We ran r2SCAN meta-GGA on DyPaNi2B8 (space group I4/mmm) and found that its density is 8.26 g/cm³ and its states at Fermi level is 0.449 per eV per atom.

We ran r2SCAN meta-GGA on orthorhombic H4 Li1 Pd3 (space group Pbam) and found that its density is 7.47 g/cm³, its energy above competing phases is 44 meV/atom, its cohesive energy is 3.11 eV/atom and its states at Fermi level is 0.19 per eV per atom.

We ran r²SCAN+rVV10 on orthorhombic As1 Au2 Cu2 Ir1 Pt3 (space group Amm2) and found that its density is 16.76 g/cm³, its energy above competing phases is 150 meV/atom, its cohesive energy is 5.02 eV/atom and its states at Fermi level is 0.45 per eV per atom.

We ran r2SCAN meta-GGA on Ti6Ru6AsP5 (space group P-62m) and found that its density is 7.46 g/cm³, its energy above competing phases is 24 meV/atom, its cohesive energy is 5.80 eV/atom and its states at Fermi level is 0.86 per eV per atom.

We ran HSE06 hybrid DFT on monoclinic Be1 N8 Si4 Zn3 (space group P21) and found that its density is 4.55 g/cm³ and its energy above competing phases is 25 meV/atom.

We ran r²SCAN+rVV10 on rhombohedral Ca1 Pb1 Se2 (space group R-3m) and found that its density is 6.10 g/cm³, its energy above competing phases is 25 meV/atom and its cohesive energy is 4.16 eV/atom.

We ran r2SCAN meta-GGA on orthorhombic Co2 Ni1 Pt1 (space group Cmcm) and found that its density is 12.86 g/cm³, its energy above competing phases is -9 meV/atom, its cohesive energy is 5.06 eV/atom and its states at Fermi level is 0.61 per eV per atom.

When Re3H (space group Immm) is calculated with rev-vdW-DF2, the density is 20.08 g/cm³, the energy above competing phases is 167 meV/atom and the states at Fermi level is 0.82 per eV per atom.

We ran r²SCAN+rVV10 on BPSe4 (space group I222) and found that its density is 3.94 g/cm³, its energy above competing phases is 66 meV/atom and its cohesive energy is 3.53 eV/atom.

We ran r²SCAN+rVV10 on rhombohedral Ge2 La2 Te1 (space group R-3m) and found that its density is 6.56 g/cm³, its energy above competing phases is -8 meV/atom, its cohesive energy is 5.07 eV/atom and its states at Fermi level is 0.41 per eV per atom.

When rhombohedral Ag1 Li7 Mg6 Pd6 Sn7 (space group R3) is calculated with r²SCAN+rVV10, the density is 6.33 g/cm³, the energy above competing phases is 3 meV/atom, the cohesive energy is 3.39 eV/atom and the states at Fermi level is 0.27 per eV per atom.

We ran r2SCAN meta-GGA on orthorhombic Hf1 Si1 Ta1 (space group Fmmm) and found that its density is 12.58 g/cm³, its energy above competing phases is 46 meV/atom, its cohesive energy is 7.03 eV/atom and its states at Fermi level is 0.50 per eV per atom.

We ran r2SCAN meta-GGA on ZnGa2O4 (space group R-3) and found that its density is 4.86 g/cm³, its energy above competing phases is 54 meV/atom and its cohesive energy is 4.60 eV/atom. In experiments on ZnGa2O4 (spinel, Fd-3m), the density is 6.08 g/cm³ (X-ray density).

We ran r²SCAN+rVV10 on monoclinic Ag1 Te7 (space group C2) and found that its density is 6.39 g/cm³, its energy above competing phases is 13 meV/atom and its cohesive energy is 2.59 eV/atom.

When tetragonal Cu2 Ga2 Nd1 (space group I4/mmm) is calculated with r2SCAN meta-GGA, the density is 7.70 g/cm³, the energy above competing phases is 6 meV/atom and the states at Fermi level is 0.48 per eV per atom.

We ran DFT (PBEsol) on tetragonal Ba1 Ge2 Rh2 (space group I4/mmm) and found that its density is 7.93 g/cm³, its energy above competing phases is -71 meV/atom and its states at Fermi level is 0.26 per eV per atom.

We ran r2SCAN meta-GGA on rhombohedral In11 S16 (space group R-3m) and found that its density is 4.56 g/cm³, its cohesive energy is 3.48 eV/atom and its states at Fermi level is 0.035 per eV per atom.

When orthorhombic F3 O1 W1 (space group P212121) is calculated with r²SCAN+U, the density is 6.52 g/cm³ and the energy above competing phases is -19 meV/atom.

We ran r2SCAN meta-GGA on monoclinic La2 O7 Si2 (space group C2/m) and found that its density is 4.58 g/cm³, its energy above competing phases is 62 meV/atom and its cohesive energy is 6.80 eV/atom. When La2 O7 Si2 (monoclinic, P21/c) is measured, the density is 4.85 g/cm³.

We ran r2SCAN meta-GGA on Hf2S (space group P-3m1) (no spin) and found that its density is 11.18 g/cm³, its cohesive energy is 6.41 eV/atom and its states at Fermi level is 0.242 per eV per atom. In the lab, Hf2S (P63/mmc) shows a density of 11 g/cm³ (x-ray).

We ran r²SCAN+rVV10 on InSb-I and found that its density is 5.67 g/cm³, its energy above competing phases is -183 meV/atom and its cohesive energy is 2.92 eV/atom. Experiment gives it a density of 5.76 g/cm³ (single crystal) and a cohesive energy of 523 kJ/mol, or 2.71 eV per atom (298 K, enthalpy of atomization at 25 C).

When Mg2ZnO3 (space group P-3m1) is calculated with r2SCAN meta-GGA, the density is 4.75 g/cm³, the energy above competing phases is 34 meV/atom and the cohesive energy is 4.73 eV/atom.

When PrBiHf2O7 (space group P21) is calculated with r2SCAN meta-GGA, the density is 8.73 g/cm³.

We ran r2SCAN meta-GGA on orthorhombic B2 Be1 O4 (space group Pna21) and found that its density is 3.20 g/cm³, its energy above competing phases is 38 meV/atom and its cohesive energy is 6.60 eV/atom.

When hexagonal O2 Pr2 S1 (space group P63/mmc) is calculated with r²SCAN+rVV10, the density is 5.99 g/cm³ and the energy above competing phases is 25 meV/atom. Experimentally, O2 Pr2 S1 (hexagonal, P-3m1) has a density of 6.16 g/cm³.

When hexagonal Al1 B2 (space group P6/mmm) is calculated with r2SCAN meta-GGA, the density is 3.19 g/cm³, the cohesive energy is 5.36 eV/atom and the states at Fermi level is 0.116 per eV per atom. In the lab, Al1 B2 (P6/mmm) shows a density of 3.19 g/cm³ (298 K).

We ran vdW-DF3-opt2 on rhombohedral As1 Ga1 Se1 Si1 (space group R3m) and found that its density is 4.39 g/cm³ and its energy above competing phases is 24 meV/atom.

When rhombohedral Al1 Co2 Rh3 S8 (space group R3m) is calculated with r²SCAN+rVV10, the density is 5.08 g/cm³, the energy above competing phases is 50 meV/atom and the cohesive energy is 4.68 eV/atom.

When rhombohedral O6 Pb1 Sn1 Ti2 (space group R3m) is calculated with r2SCAN meta-GGA, the density is 6.82 g/cm³, the energy above competing phases is 70 meV/atom and the cohesive energy is 5.72 eV/atom.

We ran r2SCAN meta-GGA on orthorhombic F2 Ge1 O1 (space group Pna21) and found that its density is 3.48 g/cm³, its energy above competing phases is 25 meV/atom and its cohesive energy is 4.36 eV/atom.

We ran r2SCAN meta-GGA on monoclinic La2 O7 Sc3 (space group C2/m) and found that its density is 5.62 g/cm³, its energy above competing phases is 63 meV/atom, its cohesive energy is 6.99 eV/atom and its states at Fermi level is 0.11 per eV per atom.

When trigonal C2 Ca1 Mn1 O6 (space group P-3) is calculated with r²SCAN+U, the density is 2.84 g/cm³ and the energy above competing phases is 101 meV/atom. Experimentally, C2 Ca1 Mn1 O6 (kutnahorite, dolomite type, R-3) has a density of 3.12 g/cm³ (specific gravity).